First-principles data

Task: estimate the B3LYP-D4/C-PCM with no outer waters result for the monoanion [WOF4(H2O)]⁻ in water solution (distorted octahedron, spin multiplicity 2).
Answer: minimum tungsten-to-fluorine bond distance 1.963 Å, maximum W–F bond length 1.968 Å, bond distance between tungsten and the oxo oxygen 1.714 Å and bond length R(W–OH₂) 2.383 Å